ωB97M-V//ωB97X-D3(BJ) run on gas-phase dissociation NiCpF⁻ → NiCp + F⁻ (remark: not checked against measurements; the double hybrid and the other functionals disagree) finished: ΔE_diss(0 K) = 3.01 eV
harmonic transition-state theory on rev-vdW-DF2 run on elementary step CH3CHCH2N(CH3)CH3* → CH3N(CH3)CH2CHCH2* + H* at the Ni/Si-terminated (111) surface of NiSi (remark: this method missed its lab check on barriers) finished: lg(k_fwd/s⁻¹) at 200 °C = -3.2, lg(k_fwd/s⁻¹) at 300 °C = -0.3, lg(k_fwd/s⁻¹) at 400 °C = 1.7, log10 of the reverse reaction rate per site in s⁻¹ at unit coverages and 300 °C = -1.5